Simulation summary

DD-RSH-CAM gives Re on W's site in 2H-WS2 [P63/mmc] a nearest-neighbour distance dNN of Re (neighbour: S), charge +1 of 2.37 angstrom, a displacement of Re from the lattice site in charge state +1 of 0.00 angstrom, a nearest-neighbour distance dNN of Re (neighbour: S), charge 0 of 2.35 angstrom, a displacement of Re from the lattice site in charge state 0 of 0.14 angstrom, a nearest-neighbour distance dNN of Re (neighbour: S), charge -1 of 2.33 angstrom and a displacement of Re from the lattice site in charge state -1 of 0.28 angstrom.
HSE06 hybrid DFT predicts that Re on Mo's site in free-standing monolayer 2H-MoS2 (remark: r2SCAN+rVV10 and HSE06 give different structures; such sites, shapes and spins missed their lab check) has a d_min(Re–S) in charge state 0 of 2.35 angstrom and a q_Bader(Re), charge state 0 of 1.05 e.